Compound & System & Theory & Remark & Interatomic distance from the attacked Hf center to the leaving-group O [angstrom] & Separation between the Hf under attack and the incoming molecule's attacking H [angstrom] & Interatomic distance between the reacting molecule's attacking H and the migrating H [angstrom] & Leaving O–transferred H separation [angstrom] \\
\hline
amorphous phase of HfO2 & reaction Hf-O + H2 → Hf-H + H-O of one molecule with one Hf-O bond, at one 2.35 Å bond picked for a low transition state, with the attacked Hf bonded to 6 O, and the leaving O to 3 Hf at angles of 101° and 139° to the bond, in the product & r2SCAN+rVV10 & a learned potential made the glass; other bonds change too & 3.02 & 2.04 & 2.06 & 0.98 \\